{"compound": "thermal ALD of Rh on Rh(211) from Rh(C2H4)2Cp, then O2, then H2", "system": "doses: 10 Pa for 2 s then 100 Pa for 10 s then 100 Pa for 10 s, with 5 s purges", "method": "a mean-field microkinetic model on optB88-vdW//rev-vdW-DF2 (worse than guessing on published processes)", "remark": "this model missed its lab check; every site acts as a step edge in the model; the precursor already loosens a ligand as it lands; the model has no sink for the precursor's carbon, so any that stays limits growth; saturation is unsure, as dense layers rebuild the surface; self-limited growth", "net number of Rh atoms deposited per unit area per cycle at 200 °C [atoms/nm²]": 1.5, "net number of Rh atoms deposited per unit area per cycle at 300 °C [atoms/nm²]": 2.4, "net number of Rh atoms deposited per unit area per cycle at 400 °C [atoms/nm²]": 2.3}